Relaxed structures from a DFT study of these cases, among others:
- the reaction Hf(acac)2* + F* + Hacac(g) → Hf(acac)3* + HF(g) at a top Hf atom (originally bonded to 6 F) on HfF4(-111)
- the reaction Hf(acac)3* + F* → Hf vacancy + HfF(acac)3(g) at a top Hf atom (originally bonded to 6 F) on HfF4(-111)
- the reaction Hf* + 4 F* → Hf vacancy + HfF4(g) at a top Hf atom (originally bonded to 6 F) on HfF4(-111)
- the reaction Hf* + 4 F* + 3 Hacac(g) → Hf vacancy + HfF(acac)3(g) + 3 HF(g) at a top Hf atom (originally bonded to 6 F) on HfF4(-111)
- the etch reaction HfF4(s) + 3 Hacac(g) → HfF(acac)3(g) + 3 HF(g) of bulk HfF4 (C2/c)
- the reaction Hf(acac)2* + F* + Sn(acac)2(g) → Hf(acac)3* + SnF(acac)(g) at a top Hf atom (originally bonded to 6 F) on HfF4(-111)
- the reaction Hf* + 4 F* + 3 Sn(acac)2(g) → Hf vacancy + HfF(acac)3(g) + 3 SnF(acac)(g) at a top Hf atom (originally bonded to 6 F) on HfF4(-111)
- a top Hf atom (originally bonded to 6 F) carrying 2 acac (the surface has 2 F fewer) on HfF4(-111)

They can include metastable forms and reference structures, such as a clean host or a free molecule. Learned potentials proposed many of the starting structures, and made any amorphous part.

A slab (C15F153H21Hf39O6), relaxed in r2SCAN+rVV10 with the first 69 atoms held:
234
Lattice="12.5099 0 0 -5.5877 14.193 0 0 0 35" pbc="T T F"
F 2.806 2.562 6
F 9.289 7.303 6.003
F 3.25 12.025 6.001
F 7.399 2.317 6.46
F 1.357 7.042 6.458
F 7.832 11.774 6.458
F 9.179 4.508 6.99
F 3.135 9.234 7.002
F -2.896 13.965 7
Hf 2.873 1.562 7.592
Hf 9.352 6.297 7.591
Hf 3.318 11.026 7.593
F 4.962 1.694 7.654
F -1.068 6.424 7.657
F 5.406 11.157 7.656
F 10.967 2.08 7.878
F 4.935 6.812 7.878
F -1.099 11.543 7.879
F 0.926 1.595 8.066
F 7.404 6.326 8.066
F 1.37 11.058 8.068
Hf 6.797 2.468 8.224
Hf 0.766 7.2 8.225
Hf 7.242 11.93 8.226
F 5.95 4.295 8.403
F -0.084 9.026 8.404
F 6.392 13.757 8.407
F 2.838 3.26 8.813
F 9.318 7.992 8.816
F 3.283 12.723 8.813
F 7.476 0.687 8.967
F 1.449 5.42 8.967
F 7.925 10.15 8.967
F 8.323 3.148 9.326
F 2.291 7.88 9.329
F -3.742 12.61 9.329
F 3.163 0.768 9.55
Hf 11.789 1.54 9.489
F 9.638 5.498 9.549
Hf 5.758 6.271 9.489
Hf -0.275 11.001 9.49
F 3.607 10.232 9.551
F 9.937 0.584 9.859
F 3.909 5.311 9.859
F -2.126 10.045 9.86
F 5.786 2.323 10.029
F 0.604 3.093 10.028
F -0.245 7.053 10.029
F 7.082 7.824 10.027
F 6.231 11.78 10.029
F 1.05 12.554 10.03
F 10.603 3.17 10.136
F 4.571 7.9 10.135
F -1.461 12.632 10.136
F 0.861 0.434 10.394
F 7.336 5.162 10.395
F 1.303 9.893 10.395
Hf 2.266 4.192 10.596
Hf 8.743 8.924 10.597
Hf 2.71 13.655 10.597
F 3.833 2.986 11.087
Hf 9.09 4.203 11.057
F -2.197 7.72 11.088
Hf 3.058 8.934 11.057
F 4.281 12.452 11.087
Hf -2.975 13.665 11.057
F 6.87 0.623 11.476
F 0.838 5.354 11.476
F 7.316 10.086 11.477
F 11.556 1.495 11.616
F 5.536 6.229 11.632
F -0.53 10.935 11.618
F 4.404 0.502 11.703
F -1.625 5.218 11.681
F 4.843 9.959 11.708
F 7.498 3.016 11.787
F 1.441 7.772 11.786
F -4.565 12.492 11.778
Hf 5.54 2.188 12.045
Hf -0.511 6.92 12.04
Hf 5.982 11.649 12.044
F 9.229 0.41 12.238
F 3.213 5.118 12.228
F -2.845 9.869 12.24
F 1.698 3.046 12.298
F 8.182 7.785 12.316
F 2.146 12.532 12.313
F 3.806 7.713 12.546
F 9.875 3.01 12.585
F 2.519 10.099 12.63
F -2.199 12.47 12.585
F 2.087 0.621 12.652
F 8.543 5.338 12.651
F 5.91 13.55 12.842
F 5.472 4.08 12.869
F -0.595 8.809 12.881
Hf 10.643 1.261 13.442
F 3.931 2.25 13.423
Hf 4.616 5.996 13.447
F -2.121 6.924 13.392
F 4.373 11.71 13.437
Hf -1.442 10.714 13.462
F 6.303 1.565 13.836
F 0.286 6.353 13.829
F 0.556 11.039 13.836
F 6.78 11.045 13.791
F 0.131 1.53 13.851
F 6.6 6.263 13.905
Hf 2.062 2.125 14.162
Hf 8.525 6.846 14.212
Hf 2.497 11.57 14.169
F 8.722 1.553 14.319
F 2.707 6.217 14.296
F -3.335 10.984 14.35
F 1.421 4.046 14.518
F 7.875 8.759 14.558
F 1.912 13.518 14.571
F 4.688 7.565 14.831
F 10.775 2.769 14.932
F -1.311 12.275 14.925
F 2.714 0.261 14.997
F 9.22 4.972 14.985
F 3.06 9.721 14.974
F 10.716 0.114 15.146
F 4.776 4.881 15.212
F -1.302 9.611 15.199
Hf 1.199 5.9 15.634
F -2.558 7.316 15.645
Hf 7.255 1.148 15.66
F 3.49 2.535 15.734
F 5.757 9.662 15.657
Hf 7.636 10.597 15.671
F 5.372 0.176 15.834
F -0.66 4.892 15.769
F 3.924 11.961 15.762
F 1.044 2.107 16.006
F 1.479 11.55 16.014
F 6.49 12.281 15.977
F 6.062 2.736 16.115
F 7.56 6.786 16.136
F -0.083 7.414 16.158
F 2.698 4.778 16.441
F 2.491 7.381 16.436
Hf 10.147 3.964 16.496
Hf 4.087 8.698 16.472
F -3.373 9.497 16.505
Hf -1.958 13.413 16.495
F 8.731 0.037 16.565
F 8.682 2.537 16.553
F -3.423 12.056 16.561
Hf 4.41 3.856 17.096
Hf -1.677 8.535 17.145
Hf 4.868 13.235 17.093
F 5.159 7.306 17.321
F 12.079 0.274 17.357
F 8.6 4.839 17.43
F 0.096 9.64 17.359
F -0.657 12.065 17.43
F 2.071 0.226 17.457
F 11.429 2.633 17.461
F 6.142 4.893 17.482
F 2.543 9.657 17.537
F 7.273 10.464 17.618
F 6.905 0.934 17.692
F 0.896 5.617 17.651
F 4.878 9.824 17.919
Hf 0.821 1.826 18.037
F 9.364 7.347 18.009
F 2.639 2.676 18.072
F -1.614 4.961 18.118
Hf 1.232 11.217 18.051
F 3.017 12.142 18.101
F 4.329 0.161 18.163
Hf 7.376 6.44 18.251
F 5.726 12.049 18.389
F 5.185 2.572 18.631
F 3.87 4.875 18.609
F -2.046 9.737 18.597
F -0.712 7.385 18.738
F 7.174 8.4 18.717
O 10.001 0.03 18.863
F 0.475 3.597 19.207
F 0.825 13.047 19.242
Hf 5.847 0.806 19.456
H 9.538 2.379 19.454
Hf -0.103 5.587 19.459
Hf 6.207 10.173 19.535
H -1.972 12.026 19.554
F 0.745 0.957 19.72
O 5.888 6.414 19.661
F 8.354 5.778 19.76
F 1.104 10.441 19.777
C 10.232 0.439 20.049
O 7.867 11.362 19.958
O 4.727 8.879 20.166
C 10.105 1.923 20.262
H 11.106 2.361 20.302
H -3.033 13.258 20.269
F 1.375 6.246 20.442
C -2.546 12.299 20.445
F 7.298 1.472 20.48
C -3.566 11.233 20.639
H 4.939 4.025 20.697
O 5.17 11.538 20.712
C 5.369 6.078 20.767
F 4.59 0.699 20.877
F -1.272 5.216 20.906
H 6.637 4.391 21.036
H 9.622 2.151 21.209
C 4.218 8.25 21.16
O 7.056 9.202 21.19
C 5.05 13.893 21.178
C 5.609 4.685 21.254
H 2.31 9.134 21.317
H -1.854 12.371 21.282
C 4.54 6.939 21.498
C -3.329 10.158 21.494
C 5.372 12.561 21.453
C 8.23 9.165 21.706
H 8.631 7.108 21.875
C 3.192 8.995 21.948
H 10.817 0.35 22.025
H -2.368 10.084 21.981
H 3.565 9.994 22.182
H 5.398 4.577 22.316
H 4.057 6.526 22.372
C 8.525 7.969 22.546
H 6.997 11.834 22.599
C 6.004 12.255 22.781
H 2.903 8.468 22.855
H -3.07 8.08 23.122
H 7.679 7.76 23.203
H 5.426 11.478 23.286
H 6.097 13.125 23.425

A slab (C15F153H21Hf39O6), relaxed in r2SCAN+rVV10 with the first 69 atoms held:
234
Lattice="12.5099 0 0 -5.5877 14.193 0 0 0 35" pbc="T T F"
F 2.806 2.562 6
F 9.289 7.303 6.003
F 3.25 12.025 6.001
F 7.399 2.317 6.46
F 1.357 7.042 6.458
F 7.832 11.774 6.458
F 9.179 4.508 6.99
F 3.135 9.234 7.002
F -2.896 13.965 7
Hf 2.873 1.562 7.592
Hf 9.352 6.297 7.591
Hf 3.318 11.026 7.593
F 4.962 1.694 7.654
F -1.068 6.424 7.657
F 5.406 11.157 7.656
F 10.967 2.08 7.878
F 4.935 6.812 7.878
F -1.099 11.543 7.879
F 0.926 1.595 8.066
F 7.404 6.326 8.066
F 1.37 11.058 8.068
Hf 6.797 2.468 8.224
Hf 0.766 7.2 8.225
Hf 7.242 11.93 8.226
F 5.95 4.295 8.403
F -0.084 9.026 8.404
F 6.392 13.757 8.407
F 2.838 3.26 8.813
F 9.318 7.992 8.816
F 3.283 12.723 8.813
F 7.476 0.687 8.967
F 1.449 5.42 8.967
F 7.925 10.15 8.967
F 8.323 3.148 9.326
F 2.291 7.88 9.329
F -3.742 12.61 9.329
F 3.163 0.768 9.55
Hf 11.789 1.54 9.489
F 9.638 5.498 9.549
Hf 5.758 6.271 9.489
Hf -0.275 11.001 9.49
F 3.607 10.232 9.551
F 9.937 0.584 9.859
F 3.909 5.311 9.859
F -2.126 10.045 9.86
F 5.786 2.323 10.029
F 0.604 3.093 10.028
F -0.245 7.053 10.029
F 7.082 7.824 10.027
F 6.231 11.78 10.029
F 1.05 12.554 10.03
F 10.603 3.17 10.136
F 4.571 7.9 10.135
F -1.461 12.632 10.136
F 0.861 0.434 10.394
F 7.336 5.162 10.395
F 1.303 9.893 10.395
Hf 2.266 4.192 10.596
Hf 8.743 8.924 10.597
Hf 2.71 13.655 10.597
F 3.833 2.986 11.087
Hf 9.09 4.203 11.057
F -2.197 7.72 11.088
Hf 3.058 8.934 11.057
F 4.281 12.452 11.087
Hf -2.975 13.665 11.057
F 6.87 0.623 11.476
F 0.838 5.354 11.476
F 7.316 10.086 11.477
F 11.552 1.494 11.609
F 5.499 6.202 11.607
F -0.542 10.933 11.622
F 4.401 0.5 11.703
F -1.628 5.229 11.688
F 4.838 9.959 11.702
F 7.494 3.026 11.788
F 1.451 7.764 11.787
F -4.565 12.487 11.786
Hf 5.533 2.193 12.039
Hf -0.499 6.924 12.038
Hf 5.984 11.641 12.062
F 9.227 0.407 12.23
F 3.2 5.123 12.244
F 1.698 3.045 12.293
F 8.182 7.794 12.299
F -2.851 9.865 12.252
F 2.153 12.504 12.301
F 9.873 3.018 12.58
F 8.554 5.344 12.647
F 3.826 7.725 12.565
F -2.208 12.466 12.593
F 2.082 0.616 12.653
F 2.521 10.063 12.664
F 5.913 13.549 12.841
F 5.461 4.081 12.88
F -0.59 8.809 12.885
Hf 10.635 1.26 13.429
F 3.924 2.244 13.424
F -2.1 6.943 13.41
F 4.367 11.71 13.433
Hf 4.608 6.002 13.458
Hf -1.453 10.722 13.471
F 0.122 1.559 13.835
F 6.288 1.583 13.824
F 0.291 6.332 13.822
F 6.592 6.314 13.789
F 0.544 11.004 13.841
F 6.746 10.984 13.821
Hf 8.531 6.86 14.147
Hf 2.056 2.123 14.162
Hf 2.497 11.556 14.187
F 8.704 1.547 14.293
F 2.71 6.259 14.32
F -3.357 10.969 14.388
F 1.464 4.065 14.511
F 1.813 13.491 14.52
F 7.881 8.745 14.592
F 10.756 2.772 14.921
F 4.718 7.561 14.896
F -1.32 12.268 14.928
F 2.682 0.257 15.008
F 9.226 4.979 14.992
F 3.139 9.71 15.029
F 10.738 0.145 15.128
F 4.777 4.887 15.226
F -1.355 9.586 15.213
Hf 7.222 1.138 15.632
Hf 1.202 5.894 15.636
F 3.472 2.537 15.738
F -2.623 7.301 15.683
F 3.893 11.99 15.745
F 5.324 0.2 15.804
F -0.638 4.854 15.777
F 5.787 9.656 15.846
Hf 7.632 10.626 15.755
F 1.032 2.141 15.996
F 7.478 6.659 15.954
F 1.457 11.509 16.005
F 6.518 12.294 15.955
F 6.022 2.726 16.138
F -0.113 7.391 16.122
F 8.673 0.02 16.422
F 8.634 2.567 16.521
Hf 10.135 3.939 16.484
F 2.7 4.797 16.476
F 2.477 7.393 16.478
Hf -1.956 13.426 16.507
Hf 4.1 8.669 16.561
F -3.419 9.472 16.596
F -3.403 12.061 16.58
Hf 4.383 3.826 17.131
Hf -1.67 8.53 17.123
Hf 4.85 13.316 17.08
F 12.173 0.245 17.298
F 0.106 9.603 17.311
F 11.401 2.615 17.449
F 5.105 7.118 17.369
F -0.667 12.055 17.42
F 2.105 0.261 17.482
F 6.145 4.85 17.503
F 8.604 4.86 17.496
F 2.572 9.704 17.544
F 6.881 0.871 17.663
F 0.895 5.654 17.665
F 7.331 10.687 17.766
Hf 0.786 1.815 18.029
Hf 7.331 6.491 17.972
F 2.615 2.709 18.078
F -1.619 4.955 18.088
F 9.286 7.252 18.053
F 7.042 8.408 18.087
Hf 1.204 11.223 18.052
F 2.891 12.257 18.088
F 4.344 0.14 18.183
F 4.865 9.591 18.164
F 5.486 12.053 18.377
F 9.975 0.327 18.506
F -1.985 9.705 18.597
F 5.179 2.549 18.652
F 3.933 4.886 18.653
F -0.75 7.359 18.695
F 0.436 3.61 19.199
F 0.76 13.007 19.297
Hf -0.129 5.566 19.446
Hf 5.879 0.786 19.463
F 0.657 1.015 19.731
Hf 6.368 10.023 19.661
F 1.099 10.391 19.757
O 7.281 5.983 19.861
O 5.56 8.067 20.143
O 8.207 9.126 20.15
O 7.424 11.698 20.283
F 7.359 1.479 20.43
O 4.655 10.938 20.438
F 1.297 6.219 20.513
H 3.521 13.309 20.483
H -2.551 7.532 20.736
F -1.431 5.296 20.811
H -3.323 13.81 20.759
F 4.647 0.654 20.904
C -3.345 9.496 20.901
C -4.056 11.84 21.044
H 7.595 3.665 21.095
C 6.893 5.671 21.065
H -1.335 8.794 21.092
H 2.394 12.111 21.109
C 5.167 7.45 21.173
C -2.352 8.448 21.285
C 3.316 12.653 21.333
C -3.203 10.798 21.387
H 3.093 7.328 21.458
C 4.432 11.675 21.463
C -3.785 13.215 21.548
H 3.737 8.962 21.645
C 7.657 4.57 21.704
H 8.715 4.848 21.732
C 5.845 6.312 21.68
H -4.721 13.711 21.8
C 3.928 7.913 21.86
O 6.473 9.763 21.87
H -2.344 11.021 22.005
H 3.183 13.248 22.234
H -2.438 8.245 22.357
H -3.106 13.202 22.398
H 5.512 5.917 22.629
C 5.15 11.546 22.649
H 7.303 4.357 22.709
C 6.082 10.515 22.813
H 3.968 7.733 22.934
H 4.892 12.169 23.492
H 7.751 10.372 24.109
C 6.669 10.225 24.161
H 6.504 9.173 24.405
H 6.252 10.854 24.945

A slab (C15F153H21Hf39O6), relaxed in r2SCAN+rVV10 with the first 69 atoms held:
234
Lattice="12.5099 0 0 -5.5877 14.193 0 0 0 35" pbc="T T F"
F 2.806 2.562 6
F 9.289 7.303 6.003
F 3.25 12.025 6.001
F 7.399 2.317 6.46
F 1.357 7.042 6.458
F 7.832 11.774 6.458
F 9.179 4.508 6.99
F 3.135 9.234 7.002
F -2.896 13.965 7
Hf 2.873 1.562 7.592
Hf 9.352 6.297 7.591
Hf 3.318 11.026 7.593
F 4.962 1.694 7.654
F -1.068 6.424 7.657
F 5.406 11.157 7.656
F 10.967 2.08 7.878
F 4.935 6.812 7.878
F -1.099 11.543 7.879
F 0.926 1.595 8.066
F 7.404 6.326 8.066
F 1.37 11.058 8.068
Hf 6.797 2.468 8.224
Hf 0.766 7.2 8.225
Hf 7.242 11.93 8.226
F 5.95 4.295 8.403
F -0.084 9.026 8.404
F 6.392 13.757 8.407
F 2.838 3.26 8.813
F 9.318 7.992 8.816
F 3.283 12.723 8.813
F 7.476 0.687 8.967
F 1.449 5.42 8.967
F 7.925 10.15 8.967
F 8.323 3.148 9.326
F 2.291 7.88 9.329
F -3.742 12.61 9.329
F 3.163 0.768 9.55
Hf 11.789 1.54 9.489
F 9.638 5.498 9.549
Hf 5.758 6.271 9.489
Hf -0.275 11.001 9.49
F 3.607 10.232 9.551
F 9.937 0.584 9.859
F 3.909 5.311 9.859
F -2.126 10.045 9.86
F 5.786 2.323 10.029
F 0.604 3.093 10.028
F -0.245 7.053 10.029
F 7.082 7.824 10.027
F 6.231 11.78 10.029
F 1.05 12.554 10.03
F 10.603 3.17 10.136
F 4.571 7.9 10.135
F -1.461 12.632 10.136
F 0.861 0.434 10.394
F 7.336 5.162 10.395
F 1.303 9.893 10.395
Hf 2.266 4.192 10.596
Hf 8.743 8.924 10.597
Hf 2.71 13.655 10.597
F 3.833 2.986 11.087
Hf 9.09 4.203 11.057
F -2.197 7.72 11.088
Hf 3.058 8.934 11.057
F 4.281 12.452 11.087
Hf -2.975 13.665 11.057
F 6.87 0.623 11.476
F 0.838 5.354 11.476
F 7.316 10.086 11.477
F 11.558 1.503 11.607
F 5.561 6.255 11.644
F -0.546 10.909 11.609
F 4.409 0.495 11.707
F -1.617 5.213 11.668
F 4.844 9.949 11.711
F 7.498 3.016 11.784
F 1.413 7.792 11.788
F -4.559 12.484 11.773
Hf 5.543 2.182 12.047
Hf -0.511 6.915 12.041
Hf 5.981 11.645 12.046
F 9.234 0.418 12.22
F 3.217 5.126 12.228
F -2.851 9.866 12.234
F 1.705 3.059 12.3
F 8.181 7.794 12.34
F 2.147 12.575 12.347
F 3.773 7.692 12.528
F 2.095 0.631 12.645
F 9.87 3.012 12.587
F 2.51 10.116 12.611
F -2.209 12.453 12.581
F 8.551 5.334 12.658
F 5.473 4.083 12.849
F 5.924 13.553 12.799
F -0.625 8.799 12.931
Hf 10.65 1.249 13.434
F 3.943 2.246 13.433
Hf 4.634 5.991 13.445
F -2.116 6.879 13.391
F 4.377 11.707 13.43
Hf -1.448 10.712 13.462
F 0.137 1.573 13.829
F 6.321 1.587 13.849
F 0.322 6.367 13.827
F 0.537 11.076 13.792
F 6.79 11.072 13.807
F 6.626 6.199 13.947
Hf 2.07 2.148 14.167
Hf 8.516 6.863 14.205
Hf 2.49 11.563 14.168
F 8.728 1.504 14.317
F 2.774 6.208 14.34
F -3.335 10.906 14.368
F 1.485 4.075 14.522
F 7.77 8.751 14.599
F 4.782 7.631 14.746
F 1.866 13.502 14.695
F 10.754 2.757 14.931
F 3.109 9.74 14.939
F -1.333 12.295 14.891
F 2.694 0.286 14.991
F 9.254 5.042 15.042
F 10.774 0.084 15.091
F 4.817 4.871 15.206
F -1.273 9.672 15.268
Hf 1.207 5.92 15.639
F -2.634 7.47 15.579
Hf 7.26 1.157 15.683
F 3.484 2.597 15.748
F 5.693 9.753 15.722
Hf 7.614 10.591 15.692
F 3.834 12.066 15.711
F 5.311 0.23 15.825
F -0.593 4.808 15.771
F 1.018 2.127 15.999
F 1.445 11.402 15.98
F 6.486 12.29 16.006
F 6.066 2.744 16.158
F 7.534 6.812 16.216
F -0.257 7.298 16.161
F 2.198 7.645 16.209
Hf 4.059 8.618 16.433
F 8.617 2.623 16.502
Hf 10.181 3.947 16.496
F 2.721 4.85 16.492
F -3.442 12.058 16.524
Hf -1.973 13.419 16.467
F 8.896 0.228 16.6
F -3.417 9.505 16.592
Hf 4.439 3.924 17.114
F 4.41 6.838 17.097
Hf -1.639 8.562 17.127
Hf 4.858 13.189 17.1
F 0.225 9.528 17.35
F 2.053 0.218 17.428
F 12.093 0.21 17.359
F -0.662 12.026 17.366
F 11.373 2.565 17.472
F 8.655 4.812 17.501
F 6.186 4.936 17.589
F 2.797 9.814 17.585
F 6.883 0.778 17.683
F 0.947 5.717 17.671
F 7.238 10.565 17.666
Hf 0.812 1.807 18.03
F 9.534 7.232 17.978
F 5.255 8.974 17.985
Hf 1.198 11.218 18.031
F 5.078 11.468 18.027
F 2.762 12.422 18.016
F 2.61 2.65 18.07
F -1.543 4.955 18.085
F 4.276 0.086 18.178
Hf 7.546 6.434 18.296
F 5.189 2.509 18.576
F -1.932 9.776 18.585
F 3.893 4.75 18.736
F -0.649 7.423 18.798
F 7.559 8.418 18.777
O 4.656 13.97 18.986
F 0.46 3.604 19.157
F 0.659 12.969 19.332
H 9.443 2.123 19.369
Hf 5.782 0.753 19.458
Hf -0.073 5.608 19.464
O 5.926 6.732 19.543
Hf 6.297 10.036 19.529
H -2.162 12.165 19.543
F 0.716 0.95 19.72
F 1.164 10.398 19.743
F 8.376 5.725 19.861
O 8.089 11.077 19.947
C 10.336 0.333 20.13
C 10.06 1.803 20.206
H 11.013 2.339 20.179
H 6.036 4.272 20.207
O 4.615 9.162 20.346
F 7.249 1.405 20.473
F 1.398 6.168 20.517
O 5.599 11.727 20.468
C 5.339 6.261 20.574
C -2.313 11.891 20.586
C -3.39 10.865 20.662
F 4.516 0.69 20.871
F -1.292 5.232 20.87
C 5.698 4.885 21.038
H -1.376 11.538 21.012
H 9.569 2.07 21.138
C 4.051 8.339 21.147
H -2.634 12.793 21.115
O 6.998 9.068 21.234
C 4.403 6.998 21.304
H 2.111 9.157 21.277
C 5.141 13.871 21.303
C 5.597 12.56 21.432
H 4.856 4.405 21.534
C -3.279 9.765 21.522
H 6.526 4.962 21.749
C 8.167 8.908 21.756
H 8.419 6.836 21.995
C 2.926 8.897 21.957
H -2.343 9.595 22.034
H 3.863 6.455 22.065
H 10.761 0.292 22.192
H 3.242 9.827 22.434
C 8.312 7.715 22.64
H 7.195 11.852 22.623
H 2.561 8.192 22.7
C 6.13 12.073 22.743
H 5.644 11.13 23.003
H 7.408 7.58 23.236
H 9.189 7.779 23.28
H 6.001 12.796 23.544

A slab (C15F153H21Hf39O6), relaxed in r2SCAN+rVV10 with the first 69 atoms held:
234
Lattice="12.5099 0 0 -5.5877 14.193 0 0 0 35" pbc="T T F"
F 2.806 2.562 6
F 9.289 7.303 6.003
F 3.25 12.025 6.001
F 7.399 2.317 6.46
F 1.357 7.042 6.458
F 7.832 11.774 6.458
F 9.179 4.508 6.99
F 3.135 9.234 7.002
F -2.896 13.965 7
Hf 2.873 1.562 7.592
Hf 9.352 6.297 7.591
Hf 3.318 11.026 7.593
F 4.962 1.694 7.654
F -1.068 6.424 7.657
F 5.406 11.157 7.656
F 10.967 2.08 7.878
F 4.935 6.812 7.878
F -1.099 11.543 7.879
F 0.926 1.595 8.066
F 7.404 6.326 8.066
F 1.37 11.058 8.068
Hf 6.797 2.468 8.224
Hf 0.766 7.2 8.225
Hf 7.242 11.93 8.226
F 5.95 4.295 8.403
F -0.084 9.026 8.404
F 6.392 13.757 8.407
F 2.838 3.26 8.813
F 9.318 7.992 8.816
F 3.283 12.723 8.813
F 7.476 0.687 8.967
F 1.449 5.42 8.967
F 7.925 10.15 8.967
F 8.323 3.148 9.326
F 2.291 7.88 9.329
F -3.742 12.61 9.329
F 3.163 0.768 9.55
Hf 11.789 1.54 9.489
F 9.638 5.498 9.549
Hf 5.758 6.271 9.489
Hf -0.275 11.001 9.49
F 3.607 10.232 9.551
F 9.937 0.584 9.859
F 3.909 5.311 9.859
F -2.126 10.045 9.86
F 5.786 2.323 10.029
F 0.604 3.093 10.028
F -0.245 7.053 10.029
F 7.082 7.824 10.027
F 6.231 11.78 10.029
F 1.05 12.554 10.03
F 10.603 3.17 10.136
F 4.571 7.9 10.135
F -1.461 12.632 10.136
F 0.861 0.434 10.394
F 7.336 5.162 10.395
F 1.303 9.893 10.395
Hf 2.266 4.192 10.596
Hf 8.743 8.924 10.597
Hf 2.71 13.655 10.597
F 3.833 2.986 11.087
Hf 9.09 4.203 11.057
F -2.197 7.72 11.088
Hf 3.058 8.934 11.057
F 4.281 12.452 11.087
Hf -2.975 13.665 11.057
F 6.87 0.623 11.476
F 0.838 5.354 11.476
F 7.316 10.086 11.477
F 11.555 1.507 11.607
F 5.489 6.199 11.595
F -0.543 10.941 11.616
F 4.407 0.501 11.703
F -1.643 5.241 11.698
F 4.834 9.966 11.699
F 7.51 3.015 11.785
F 1.473 7.752 11.789
F -4.557 12.484 11.779
Hf 5.535 2.192 12.04
Hf -0.497 6.93 12.037
Hf 5.983 11.642 12.055
F 9.228 0.422 12.22
F 3.216 5.125 12.213
F -2.844 9.874 12.235
F 1.694 3.041 12.285
F 8.198 7.816 12.319
F 2.152 12.545 12.331
F 9.889 3.031 12.6
F 3.862 7.759 12.616
F 2.51 10.084 12.647
F -2.205 12.475 12.603
F 2.093 0.619 12.651
F 8.527 5.33 12.668
F 5.92 13.556 12.809
F 5.484 4.086 12.861
F -0.572 8.819 12.857
Hf 10.641 1.255 13.422
F 3.932 2.249 13.427
F -2.092 6.967 13.422
F 4.371 11.722 13.439
Hf 4.609 5.997 13.462
Hf -1.46 10.726 13.465
F 0.129 1.544 13.831
F 6.299 1.591 13.838
F 0.287 6.344 13.823
F 6.564 6.426 13.761
F 6.765 10.996 13.796
F 0.534 11.066 13.826
Hf 2.056 2.137 14.157
Hf 8.535 6.838 14.152
Hf 2.496 11.555 14.189
F 8.717 1.541 14.302
F 2.728 6.182 14.273
F -3.362 10.912 14.383
F 1.521 4.063 14.507
F 1.881 13.524 14.625
F 7.796 8.684 14.674
F 2.667 0.27 15.025
F 10.785 2.708 14.968
F 9.393 4.979 14.959
F 3.125 9.783 15.03
F -1.356 12.258 14.951
F 10.74 0.085 15.089
F 4.697 7.44 15.082
F 4.791 4.832 15.187
F -1.301 9.578 15.182
Hf 1.211 5.956 15.627
Hf 7.229 1.163 15.652
F 3.456 2.554 15.738
F -2.69 7.35 15.702
F 5.681 9.727 15.726
Hf 7.573 10.566 15.733
F 5.297 0.215 15.823
F -0.525 4.751 15.797
F 3.89 12.056 15.752
F 7.57 6.362 15.91
F 1.005 2.164 15.995
F 1.439 11.536 16.005
F 6.506 12.28 15.954
F 2.17 7.683 16.061
F 6.038 2.752 16.159
F -0.284 7.3 16.153
F 8.807 0.202 16.543
F 8.604 2.645 16.484
Hf 10.186 3.943 16.477
F 2.728 4.89 16.49
F -3.356 9.548 16.546
Hf -1.993 13.414 16.515
Hf 4.046 8.673 16.618
F -3.465 12.064 16.594
Hf 4.871 13.303 17.049
Hf 4.361 3.838 17.119
Hf -1.658 8.588 17.107
F 12.113 0.308 17.238
F 0.091 9.637 17.296
F -0.676 12.071 17.439
F 2.05 0.243 17.488
F 11.351 2.618 17.532
F 6.024 5.026 17.493
F 6.236 7.883 17.474
F 8.638 4.792 17.603
F 2.5 9.726 17.565
F 6.87 0.816 17.657
F 0.985 5.826 17.69
F 7.231 10.312 17.699
F 3.867 7.189 17.789
Hf 0.789 1.834 18.017
F 2.617 2.664 18.048
F -1.568 5.08 17.984
Hf 7.43 6.439 17.99
F 2.927 12.274 18.042
F 9.192 7.406 18.07
F 4.791 9.845 18.088
Hf 1.205 11.253 18.051
F 4.288 0.12 18.217
F 5.76 12.092 18.287
F 5.178 2.521 18.579
F -2.003 9.717 18.616
F 3.88 4.708 18.738
F -0.805 7.415 18.736
O 10.091 0.099 18.814
F 0.483 3.67 19.107
F 0.8 13.039 19.315
Hf -0.096 5.634 19.421
Hf 5.837 0.802 19.462
H 9.631 2.474 19.625
F 0.624 1.021 19.719
Hf 6.092 10.431 19.675
F 7.203 6.034 19.826
F 1.067 10.44 19.761
C 9.879 0.391 20.043
O 7.74 9.096 19.986
O 7.593 11.81 20.039
H 3.961 6.477 20.205
O 5.166 8.619 20.233
O 4.408 11.533 20.264
H -2.993 13.575 20.263
F 7.274 1.643 20.365
C 10.062 1.836 20.396
H 11.136 2.034 20.447
F 1.229 6.276 20.603
H 9.268 7.186 20.57
F -1.44 5.193 20.694
C 8.765 9.268 20.733
C -3.873 11.724 20.785
F 4.666 0.697 20.949
H -1.901 8.251 21.082
C 3.843 12.301 21.101
C 3.885 13.703 21.052
C 4.405 6.6 21.188
C -2.972 8.06 21.151
C -3.322 10.52 21.198
C -3.249 13.019 21.167
H 5.135 5.802 21.346
C 5.09 7.918 21.295
H 9.619 2.088 21.354
H -3.982 13.636 21.691
H -2.42 10.55 21.792
O 6.234 10.499 21.802
H 2.258 11.081 21.751
H -2.359 12.892 21.776
H 9.117 0.006 21.945
H 3.638 6.502 21.958
H 9.308 7.846 22.199
C 3.086 11.632 22.206
C 5.602 8.347 22.528
C 6.125 9.619 22.723
H 3.725 10.892 22.69
H 2.694 12.334 22.939
H 5.518 7.682 23.375
H 7.64 10.338 24.013
C 6.585 10.061 24.078
H 6.041 10.962 24.369
H 6.453 9.292 24.835
